DFT results

At the r²SCAN+D3(BJ) level, Bi₂Br₃ILa₂O₄ (#107) shows an E_form of -2.3 eV per atom.
According to PBEsol, BeHSbSr (#156) has a calculated largest gap near EF of 1.397 eV and a calculated HOMO-LUMO gap of 1.397 eV.
According to r²SCAN+D3(BJ), Ca substituting for Bi (site 2 of 2) in Bi3Se4 (R-3m) (1 in 12) has a density of states within about 0.4 eV of the Fermi energy of 0.302 states/eV per atom.
At the PBEsol level, a slab cut parallel to the (110) plane of PtRh₈ (t_film ≈ 11 Å, surface ∥ parent {100}_cubic, outermost Rh → Co) shows a WF of 4.6 eV.
According to LDA, the (110) surface of TaNiAl2 (P4/mmm) (10.0 Å film) (remark: doubtful: it includes the strain energy of another functional's geometry) has a surface energy of 2.2 J/m2.
At the rVV10 level, Hf₂S₁₀SnZr₂ (#12) shows an E_form of -1.4 eV per atom.
At the r²SCAN+D3(BJ)-ATM level, a neutral Ge vacancy (3-fold site) in Ge₂PdSr₂ (#12) (cell size N_atoms = 30) shows a density of states within about 0.4 eV of the Fermi energy of 0.514 states/eV per atom.
At the r²SCAN level, Co₅Rh₂ (112̄0) (#166) (6.4 Å slab) shows a density of states within about 0.2 eV of the Fermi energy of 0.952 states/eV per atom, a spin polarization around the Fermi energy of -58.19 % and a highest spin magnetic moment among all atomic sites of 2.149 Bohr magnetons.
According to OFR2, S₂SbSc₄ (#63) has a density of states within about 0.4 eV of the Fermi energy of 0.569 states/eV per atom.
At the r²SCAN level, a P atom occupying an In lattice site in TlSe-type GaInTe₂ (site fraction 1/8) shows a cell length a of 8.464 Å and a length of lattice vector c of 6.764 Å.
According to HISS, a Cd atom occupying a Mg lattice site in BiHfMg (#139) (10% Cd-doped) has a density of states within about 0.4 eV of the Fermi energy of 0.342 states/eV per atom.
At the r²SCAN+SOC level, Ag₃Pt₂ (101̄1) (#166) (4.8 Å slab) shows a WF of 4.9 eV.
According to PBEsol, CdGe₂O₆Zn (#146) has an average volume per atom of 10 Å3/atom.
At the PBEsol level, an As atom occupying a N lattice site in GeN₂Ti₃ (#194) (site fraction 1/16) shows a density of states within about 0.4 eV of the Fermi energy of 0.477 states/eV per atom.
According to r²SCAN, Mg6Si2N (Fm-3m) has an average volume per atom of 17 Å3/atom.
According to optPBE-vdW, CoMo₅Ta₆ (001) (#71) (13.5 Å slab) has a WF of 4.8 eV.